Within r2SCAN meta-GGA, interstitial Cu in rutile TiO2 in P42/mnm is found to have a distance from the Cu atom to its nearest neighbour, O (charge +2) of 1.83 Å and a distance from the Cu atom to its nearest neighbour, O (charge 0) of 1.92 Å. Within DD-RSH-CAM, Cu on Hf's site in HfO2 in P42/nmc (remark: this charge state isn't settled) is found to have a distance from the Cu atom to its nearest neighbour, O (charge -2) of 1.98 Å, a displacement of the Cu atom from the lattice site (charge -2) of 0.29 Å, a distance from the Cu atom to its nearest neighbour, O (charge -3) of 2.22 Å and a displacement of the Cu atom from the lattice site (charge -3) of 0.04 Å. Substitutional copper on the barium site in rhombohedral barium metatitanate was studied in HSE06 hybrid DFT, where its distance from the Cu atom to its nearest neighbour, O (charge +1) equals 1.84 Å, its displacement of the Cu atom from the lattice site (charge +1) equals 1.51 Å, its distance from the Cu atom to its nearest neighbour, O (charge 0) equals 1.96 Å, its displacement of the Cu atom from the lattice site (charge 0) equals 1.39 Å, its distance from the Cu atom to its nearest neighbour, O (charge -1) equals 2.13 Å and its displacement of the Cu atom from the lattice site (charge -1) equals 0.84 Å. Within DD-RSH-CAM, substitutional copper on the zirconium site in t-zirconium(IV) oxide (remark: this charge state isn't settled) is found to have a distance from the Cu atom to its nearest neighbour, O (charge +7) of 1.79 Å, a displacement of the Cu atom from the lattice site (charge +7) of 1.03 Å, a distance from the Cu atom to its nearest neighbour, O (charge +6) of 1.81 Å, a displacement of the Cu atom from the lattice site (charge +6) of 0.89 Å, a distance from the Cu atom to its nearest neighbour, O (charge -2) of 1.97 Å and a displacement of the Cu atom from the lattice site (charge -2) of 0.27 Å.